B substituting for Si in plane 5 (site 2, 4 Si neighbors) at the a-Ti0.50Si0.50/Si interface, sample 5 was studied in r²SCAN (VASP, unrelaxed, k points: 4), where its energy of segregation from the bulk equals -0.53 eV and its electron barrier height shift equals 0.848 eV.
Within HSE06 + spin-orbit coupling, substitutional P on Ge site 3 of plane 4, with 2 Ge and 2 Si nearest neighbors, in sample 22 of an amorphous Ti0.50(Si,Ge)0.50 contact to Si0.5Ge0.5 is found to have an energy of segregation from the bulk of -0.37 eV and an electron barrier height shift of -0.660 eV.
Within HSE06 + spin-orbit coupling, B_Si at the a-Ti0.50(Si,Ge)0.50/Si0.5Ge0.5 contact (sample 16, plane 1, site 3, neighbors: 2 Ti, 1 Ge, 2 Si) is found to have an energy of segregation from the bulk of -0.37 eV and an electron barrier height shift of 0.094 eV.
Within r²SCAN (VASP, relaxed, k points: 4), P-doped a-Ti0.33Si0.67/Si contact sample 2 (dopant on Si site 4, layer 2, coordination: 1 Ti + 4 Si) is found to have an energy of segregation from the bulk of -0.44 eV, an electron barrier height shift of -0.147 eV and a dopant-induced volume change of -3.65 Å³.